At the PET-OMAD-S (machine-learned potential) level, Pd6Pt3AlLi2 in C2/m shows a mean atomic volume of 14.0 Å3/atom. At the PET-OMat-S (machine-learned potential) level, TlNdSe2 in R-3m (remark: not the ground state) shows a mean atomic volume of 31.5 Å3/atom.